{"formula": "Ti3Si2", "sg": "P4/mbm", "xc": "r²SCAN with the coupling to phonons", "γ (r2SCAN, with SOC correction if any) [mJ/(mol K²)]": 11.18}
{"formula": "CdZnSeS", "sg": "R3m", "xc": "r²SCAN", "largest eigenvalue of κ_lat (r2SCAN, phonon BTE, T = 300 K) [W m⁻¹ K⁻¹]": 5.88}
{"formula": "Sr2Hf7O16", "sg": "R-3", "xc": "HSE", "ΔEf [eV per atom]": -3.6}
{"formula": "Zr3O(01-12) surface", "sg": "R-3c, #167", "xc": "r²SCAN", "E_surf [J/m²]": 2.0}
{"formula": "Nb9O21(AsO4)", "sg": "C2", "case": "(100) surface", "xc": "r²SCAN", "E_surf [J/m²]": 0.9}
{"formula": "CsTe2O6(01-12) surface", "sg": "R-3m, #166", "xc": "r²SCAN", "E_surf [J/m²]": 0.7}
{"formula": "Nd3AsSe2", "sg": "Immm, #71", "xc": "r²SCAN+rVV10", "density ρ [g cm⁻³]": 6.92, "formation energy ΔEcp relative to the most competing phases [meV/atom]": -3, "Fermi-level density of states [per eV per atom]": 0.38}
{"formula": "Mn2CoGe", "sg": "Imm2", "xc": "r²SCAN", "bulk modulus K [GPa]": 114}
{"formula": "Na3ScF6", "sg": "P2_1/c, #14", "xc": "HSE", "birefringence at 193 nm from the HSE06 band structure": 0.007, "index of refraction at λ = 193 nm (HSE06)": 1.47}
{"formula": "CdSiAsP", "sg": "I2_12_12_1, #24", "xc": "HSE", "valence band complexity factor Nv*K* from HSE06": 1.0, "hole mass mh along the lowest-mass direction with the HSE06 hybrid functional [m_e]": 0.27, "largest eigenvalue of the HSE06 hole effective mass tensor [m_e]": 0.53, "minimum same-k energy spacing between the topmost valence band and the next near the valence band maximum in HSE06 [eV]": 0.14, "assured valence-band Fermi surface complexity factor Nv*K* from HSE06": 1.0, "assured hole density-of-states effective mass (HSE06) [m_e]": 0.37}
{"formula": "LiSn4Se5", "sg": "C2/m", "xc": "r²SCAN+rVV10", "rigidity modulus [GPa]": 24, "Young's modulus [GPa]": 63}
{"formula": "Ga5As3S3", "sg": "Pmm2, #25", "xc": "r²SCAN+rVV10", "bulk modulus K [GPa]": 54}
{"formula": "VMo2O6", "sg": "P4_2/mnm, #136", "xc": "r²SCAN", "largest local moment [μB]": 1.14, "saturation magnetic polarisation Js [T]": 0.00, "unsigned degree of spin polarisation at EF [%]": 0.00, "energy of the lowest non-ferromagnetic order relative to the ferromagnetic state [meV per magnetic atom]": -21}
{"formula": "Na4TeO5", "sg": "P-1", "xc": "HSE", "calculated smallest direct band-gap energy Eg,dir [eV]": 4.16}
{"formula": "Ti2BC", "sg": "Cmcm", "xc": "r²SCAN", "density ρ [g cm⁻³]": 4.65, "formation energy ΔEcp relative to the most competing phases [meV/atom]": 34, "Fermi-level density of states [per eV per atom]": 0.36}
{"formula": "Pr2SeS2(0001) surface", "sg": "P-3m1, #164", "xc": "r²SCAN", "remark": "4f levels left out", "ionization potential (IP) [eV]": 6.4}